{"compound": "4H-CSi", "system": "vacancy–titanium complex (V_C–Ti_Si), 4H polytype, charge -2, on the C site with 4 Si at 1.88 to 1.90 Å and the Si site with 4 C at 1.88 to 1.89 Å, atom: Ti with 3 C at 2.12 to 2.19 Å and 3 Si at 2.59 to 2.64 Å, part of the defect", "method": "r²SCAN ΔSCF", "remark": "such values missed their lab check, which had only other elements", "Ti 2p BE shift referenced to the titanium-on-silicon defect with charge 0 [eV]": -1.74, "initial-state component of the Ti 2p XPS chemical shift, referenced to titanium substituting for silicon in the 0 charge state [eV]": -1.29, "final-state contribution to the Ti 2p core-level shift relative to Ti on the Si site in charge state 0 [eV]": -0.45}